DFT-r2SCAN gives an O atom (bonded to 1 In, 1 Ga and 2 Zn; 2.77 Å from the defect) at interstitial H (charge -1; as a hydroxyl; nearest metals Zn at 2.4 Å, Zn at 2.6 Å, In at 2.8 Å, Zn at 3.2 Å and In at 3.3 Å) in low-density a-InGaZnO4 model with ρ = 5.53 g·cm⁻³ (remark: not checked against measurements; a learned potential made the glass; metals trap two of the electrons, and in HSE06 such forms are almost never as stable as charge +1; without the cell's charged background, about 0.2 eV higher per unit of positive charge; with the core hole its sign may differ) an O 1s binding energy shift in the initial-state approximation, relative to the O mean in the pristine film of 0.12 eV and an initial-state O 1s core-level binding energy shift relative to the same atom in the defect-free structure of 0.20 eV. r²SCAN ΔSCF on r²SCAN+rVV10 geometries predicts that a surface O atom (bonded to Si, and to Si of the adsorbate; 0.8 Å below the adsorbate-free surface's top heavy atom) beside reacted SiCl4 (split into Cl3Si (on O) and Cl (on Si)) on amorphous SiO2 after drying, with 1.4 free OH/nm² and exposed, strained Si centers (coverage 0.69 per nm²) (remark: its lab check passed, but had no case like this; one small patch, and a learned potential made the glass; the surface is metastable, as it has a lower form; other products may be lower) has a binding energy Eb of the oxygen 1s level with respect to the vacuum level of the surface without adsorbates (calibrated to one measured line) of 538.33 eV, an O 1s binding energy shift relative to the substrate peak of 0.17 eV, an O 1s BE shift from the substrate line (initial-state part only) of 0.30 eV and a final-state relaxation term in BE(O 1s) − BE(substrate O 1s) of -0.13 eV.